Crystal; Space group; Case; Theory; Result
orthorhombic Mo2WSi6; C222, No. 21; -1.6% uniaxial strain along [001]; r²SCAN; "largest Si–ligand distance in the first coordination shell 2.692 angstrom; average Poisson strain 0.432 %"
monoclinic ordered W0.5Mo0.5O3; P2_1, No. 4; +3% uniaxial strain along [010], other dimensions held; PBEsol; ⟨dNN⟩ 1.787 angstrom